First-principles data

Q: What does r2SCAN on r2SCAN+rVV10 geometries give for a surface W atom (bonded to 10 W, and to C of the adsorbate; level with the adsorbate-free surface's top heavy atom) beside intact adsorbed CF3COOH on W(110) (clean surface) (coverage 0.88 per nm²)?
A: The Bader charge on W in the ground state is 0.21 e and the Bader atomic charge q(W) in the core-hole final state, hole charge counted is -0.37 e.